First-principles data

Cl on Sb's site in free-standing monolayer antimonene (buckled honeycomb) was studied in r²SCAN+rVV10 (remark: the carrier is lower when delocalised; the same atoms are lower as another defect; such values missed their lab check), where its trap level Et − Ev (+1/0) equals -0.51 eV, its trap depth Ec − Et (+1/0) equals 2.01 eV and its CTL (+1/0) w.r.t. vacuum equals -5.58 eV.
Ni(Mo) in 2H-moly disulfide was studied in r²SCAN+rVV10 with HSE06 band edges (remark: less sure for a partly filled d or f shell; a lower state may be missing; this method missed its lab check), where its trap level Et − Ev (0/-1) equals 0.61 eV and its trap depth Ec − Et (0/-1) equals 0.87 eV.
Al(Sn) in rutile tin(IV) oxide (space group P42/mnm, #136) (minimum-energy configuration at every charge state) was studied in DD-r²SCAN (remark: not checked against measurements), where its trap level Et − Ev (0/-1) equals 1.39 eV, its pressure coefficient of the (0/-1) charge transition level with respect to the valence band edge equals -5 meV/GPa and its pressure dependence of the (0/-1) level depth below EC, d(EC − ET)/dP equals 58 meV/GPa.
Pt-for-Mo substitution in a freestanding 2H-phase MoSe2 monolayer was studied in rev-vdW-DF2 (remark: such values missed their lab check), where its trap level Et − Ev (0/-1) equals 0.98 eV, its trap depth Ec − Et (0/-1) equals 0.51 eV, its CTL (0/-1) w.r.t. vacuum equals -4.55 eV, its trap level Et − Ev (-1/-2) equals 1.89 eV, its trap depth Ec − Et (-1/-2) equals -0.40 eV and its CTL (-1/-2) w.r.t. vacuum equals -3.64 eV.
Al on Zr's site in ZrO2 (space group P42/nmc) was studied in HSE06 (remark: the host's gap may be too narrow; not checked against measurements), where its trap level Et − Ev (+1/-1) equals 1.59 eV and its trap depth Ec − Et (+1/-1) equals 4.15 eV.
Within HSE06, nitrogen incorporated in place of oxygen in an amorphous oxide of In, Ga and Zn in the atomic ratio 2:1:1 (where the host O had one 1.94 Å bond to Zn and three bonds to In of 2.12, 2.14 and 2.19 Å) (remark: a learned potential made the glass; not checked against measurements, and a related check on crystals missed; one site in one model) is found to have a trap level Et − Ev (+1/-1) of 1.43 eV.
Ru(i) in w-indium mononitride was studied in HSE06 + a hydrogenic model with r²SCAN's band mass (remark: an unsure finite-size correction; a lower state may be missing; less sure for a partly filled d or f shell; this method missed its lab check), where its trap level Et − Ev (+2/+1) equals 0.66 eV, its trap depth Ec − Et (+2/+1) equals 0.02 eV, its trap level Et − Ev (+1/0) equals 0.68 eV and its trap depth Ec − Et (+1/0) equals 0.00 eV.
Within HSE06, Si on Hf's site next to interstitial O in HfZrO4 (space group Pc) (an ordered alloy, in its lowest form at each charge) (remark: not checked against measurements) is found to have a trap level Et − Ev (0/-2) of 2.30 eV, a pressure coefficient of the (0/-2) charge transition level with respect to the valence band edge of 11 meV/GPa and a pressure dependence of the (0/-2) level depth below EC, d(EC − ET)/dP of 0 meV/GPa.
Within r²SCAN, B(i) in zincblende Si0.5Ge0.5 (alloy with ordered site occupancy, spin-only moment 0 μ_B at charge state +1, 1 μ_B at charge state 0, higher-energy metastable configuration at charge state +1) (remark: one charge is never the lowest (negative U); this method missed its lab check) is found to have a trap level Et − Ev (+1/0) of 0.39 eV and a trap depth Ec − Et (+1/0) of 0.38 eV.
Si(Se) in zincblende zinc monoselenide (space group F-43m, #216) was studied in HSE06 (remark: the host's gap may be too narrow), where its trap level Et − Ev (-1/-2) equals 1.92 eV and its trap depth Ec − Et (-1/-2) equals 0.50 eV.
Within r²SCAN, O(i) in beta-gallium sesquioxide (space group C2/m, #12) (minimum-energy configuration at every charge state) (remark: not checked against measurements) is found to have a trap level Et − Ev (0/-2) of 2.32 eV, a pressure coefficient of the (0/-2) charge transition level with respect to the valence band edge of 3 meV/GPa and a pressure dependence of the (0/-2) level depth below EC, d(EC − ET)/dP of 42 meV/GPa.
Ti(i) in ordered InAs0.25P0.75 (space group P-43m, #215) (ordered alloy) was studied in r²SCAN+rVV10 with HSE06 band edges (remark: a lower state may be missing; less sure for a partly filled d or f shell), where its trap level Et − Ev (+2/+1) equals 0.97 eV and its trap depth Ec − Et (+2/+1) equals 0.17 eV.
Within dielectric-dependent range-separated hybrid r²SCAN, N-for-Se substitution in a freestanding 1T-phase SnSe2 monolayer (remark: such values missed their lab check) is found to have a trap level Et − Ev (+1/0) of 1.09 eV, a trap depth Ec − Et (+1/0) of 1.27 eV, a CTL (+1/0) w.r.t. vacuum of -5.96 eV, a trap level Et − Ev (0/-1) of 1.45 eV, a trap depth Ec − Et (0/-1) of 0.91 eV and a CTL (0/-1) w.r.t. vacuum of -5.59 eV.
Within dielectric-dependent range-separated hybrid r²SCAN, freestanding monolayer h-BN with Ti substituted at the N site (remark: the same atoms are lower as another defect; such values missed their lab check) is found to have a trap level Et − Ev (+2/+1) of 0.69 eV, a CTL (+2/+1) w.r.t. vacuum of -7.15 eV, a trap level Et − Ev (+1/0) of 3.15 eV, a CTL (+1/0) w.r.t. vacuum of -4.70 eV, a trap level Et − Ev (0/-1) of 5.67 eV and a CTL (0/-1) w.r.t. vacuum of -2.18 eV.
Within r²SCAN with HSE06 band edges, Ta(Si) in β-trisilicon tetranitride (space group P63/m, #176) (remark: spin-orbit coupling matters here, and is left out; less sure for a partly filled d or f shell; the host's gap may be too narrow; this method missed its lab check) is found to have a trap level Et − Ev (+1/0) of 3.19 eV, a trap depth Ec − Et (+1/0) of 2.58 eV, a trap level Et − Ev (0/-1) of 4.37 eV and a trap depth Ec − Et (0/-1) of 1.40 eV.
Within HSE06 + a hydrogenic model with r²SCAN's band mass, Ta(i) in galena (lead monosulfide) (remark: a lower state may be missing; spin-orbit coupling matters here, and is left out; less sure for a partly filled d or f shell; this method missed its lab check) is found to have a trap level Et − Ev (+4/+3) of 0.79 eV, a trap depth Ec − Et (+4/+3) of 0.02 eV, a trap level Et − Ev (+3/+2) of 0.80 eV, a trap depth Ec − Et (+3/+2) of 0.00 eV, a trap level Et − Ev (+2/+1) of 0.80 eV and a trap depth Ec − Et (+2/+1) of 0.00 eV.